{"compound": "hexagonal CaCuAl", "space_group": "P-6m2, #187", "method": "PBEsol", "D_calc [g/cm^3]": 3.52, "electronic DOS g(E_F) [per eV per atom]": 0.62}
{"compound": "tetragonal CsBrF", "space_group": "P4/mmm, #123", "method": "optB86b-vdW", "heat of formation [eV atom⁻¹]": -1.74}
{"compound": "tetragonal Hf3Te2", "space_group": "I4/mmm, #139", "method": "phonons alone in PBEsol, at 300 K", "electron λ_mfp(300 K) [nm]": 4.9}
{"compound": "CdSb2S3Br2", "space_group": "P21/m", "method": "r²SCAN+D4", "D_calc [g/cm^3]": 4.74, "energy relative to the most stable decomposition products [meV atom⁻¹]": 24}